DFT results

Zr2Rh2In (P4/mbm, #127), (1 0 0) facet, slab thickness = 3.7 Å by r²SCAN => E_vac − EF 3.60 eV
orthorhombic SrSnO3 (Pnma), Rb substituting for Sr, 1 in 8 by GGA-PBEsol (remark: doubtful) => net spin magnetisation per cell 0.175 Bohr magnetons, maximum site-projected spin moment 0.022 Bohr magnetons
perovskite ScVO3, (0 0 1) facet, slab thickness = 10.0 Å by r²SCAN => total magnetic moment per atom 0.40 μ_B/atom
RbHgF2Br (P21/m, #11), (1 1 0) facet, slab thickness = 11.7 Å by r²SCAN => average nearest-neighbor distance 2.344 angstrom, extent of the slab's atomic coordinates along the surface normal 9.635 angstrom, min. internuclear distance 2.102 angstrom
half-Heusler ZrNiBi by MACE-MPA-0 (machine-learned potential) => Voigt–Reuss–Hill shear modulus 48.73 GPa, E_VRH 128.4 GPa, stiffness matrix element C11 205.8 GPa, stiffness matrix element C12 73.11 GPa, stiffness matrix element C44 39.58 GPa, ν (Hill average) 0.318
delta-Sb2Te, bromine on the tellurium site (3-fold site), substitution level 1/12 by r²SCAN (remark: doubtful: it includes the strain energy of another functional's geometry) => substitutional energy -0.01 eV
ordered Cd0.25Hg0.25Zn0.5Te (P-4m2, #115), selenium on the tellurium site (next to 2 Hg and 2 Zn), x_Se = 12.5% by GGA-PBEsol => calculated widest band gap in the vicinity of the Fermi level 0.375 eV, calculated energy gap between occupied and unoccupied states 0.375 eV
ordered W0.75Mo0.25S1.25Te0.75 (Pm, #6) by HSE06+D3(BJ) (remark: doubtful) => calculated widest band gap in the vicinity of the Fermi level 0.279 eV
FeCo6Ge (P-6m2, #187) by GGA-PBEsol => cell parameter a 4.963 angstrom, c lattice constant 4.014 angstrom
In4As3PS8Se8 (C2) by r²SCAN => P–neighbour distance averaged over the 4 closest atoms 2.129 angstrom, As–neighbour distance averaged over the 4 closest atoms 2.254 angstrom
TaAl (I41/amd, #141), (1 1 0) facet, slab thickness = 11.1 Å by GGA-PBEsol => calculated band gap Eg 0.00 eV [expt.: bulk TaAl (phase not stated): band gap = 0 eV (metallic, no gap)]
Th2Pd2In (P4/mbm), (100) surface, 11.7 Å film by BEEF-vdW => density of states N(E) averaged over approximately EF ± 0.2 eV 0.920 states/eV per atom
W2Mo2Co (Cm, #8), (0 1 0) facet, slab thickness = 4.7 Å by HSE (remark: doubtful: it includes the strain energy of another functional's geometry) => surface energy 3.41 J m-2
InAuCuBi (P3m1, #156), (11-20) facet, slab thickness = 6.5 Å by HSE (remark: doubtful: it includes the strain energy of another functional's geometry) => surface energy 0.67 J m-2
A15 Cr3Rh (Pm-3n, #223), nickel on the chromium site, substitution level 1/24 by vdW-DF-cx => density of states N(E) averaged over approximately EF ± 0.4 eV 1.321 states/eV per atom
WPd3Cu2 (P4/mmm, #123) by GGA-PBEsol (remark: without LO-TO splitting) => highest-frequency Γ mode without LO–TO splitting 239 1/cm